{"formula": "orthorhombic CdCo6Li2Si3", "sg": "Cmmm, #65", "xc": "DFT-r2SCAN", "calculated band gap Eg [eV]": 0.00}
{"formula": "TaMoCr2C2", "sg": "Pm", "xc": "HSE03", "calculated band gap Eg [eV]": 0.00}